Calculated properties

When Ag4 Ca1 P2 in Cmmm, orthorhombic is calculated with HSE06 (remark: without LO-TO splitting), the highest-frequency Γ mode without LO–TO splitting is 415 cm-1.

When Ag1 In1 O8 Te2 in C2/m, monoclinic is calculated with PBEsol, the average volume per atom is 16.1 A^3/atom.

When Ga3BNSb3 in Cm is calculated with r2SCAN (remark: without LO-TO splitting), the highest-frequency Γ mode without LO–TO splitting is 906 cm-1.

We ran HSE06 on Ga9NAs8 in P31m (+0.8% biaxial strain in the (10-10) plane) and found that its calculated min. direct gap is 0.285 eV.

When Al4 Ga1 P4 Sb1 in R3m, rhombohedral is calculated with PET-OMat-S (machine-learned potential), the formation enthalpy is -0.44 eV atom⁻¹.

When Ga1 In1 N4 Sc1 Y1 in Pm, monoclinic is calculated with r²SCAN+D3(BJ), the static relative permittivity is 12.3.

When F6 Mg1 Ti1 in Fm-3m, cubic is calculated with PET-MAD-S 1.6 (machine-learned potential), the formation enthalpy is -3.79 eV atom⁻¹.

When ordered Sc0.5Ga0.5N in R-3m, rhombohedral (+0.8% uniaxial strain along [11-20]) is calculated with PBEsol on HSE06 bands + SOC (remark: doubtful: the k-mesh, or the interpolation on it, may be too coarse), the 300 K electron mobility averaged over x, y and z is 247.9 cm²/Vs, the electron mobility along the stress direction at 300 K is 234.4 cm²/Vs, the electron mobility μe at 300 K averaged over directions normal to the stress axis is 254.6 cm²/Vs, the one-third of the trace of the hole mobility tensor at 300 K is 103.7 cm²/Vs, the μp (∥ stress, 300 K) is 43.48 cm²/Vs and the mean transverse hole mobility μh (⊥ loading axis, T = 300 K) is 133.9 cm²/Vs.